Computed values

Within DFT-r2SCAN, N_{O} in HfO2 (Pca21, orthorhombic) (charge +2, at a 3-fold site of O, C1 symmetry, local vibrational mode: the only one, mainly a stretch of O-N) (remark: its lab check passed, but had no case like this) is found to have a harmonic vibrational wavenumber of 951 cm⁻¹, a harmonic frequency ω with nitrogen-15 substituted for the defect's nitrogen-14 atom of 934 cm⁻¹ and an ω_harm (¹⁶O→¹⁸O, one O at 1.41 Å from defect N) of 928 cm⁻¹.

Within r2SCAN+rVV10, the band of the bend of CH bonded to two C (the 5th highest in wavenumber of 9 such; 2 modes per cell) at the reacting site after the step N-H* + SiPh(OMe)3 → N-SiPh(OMe)2* + MeOH on β-Si3N4(0001) with 6.0 NH2/nm² and 6.0 NH/nm² (cell covering 1.5 square nanometres) (remark: such values missed their lab check in r2SCAN+rVV10; the product may have lower forms) is found to have an ω_harm (intensity-weighted mean) of 998 cm⁻¹ and a harmonic frequency with H replaced by D of 823 cm⁻¹.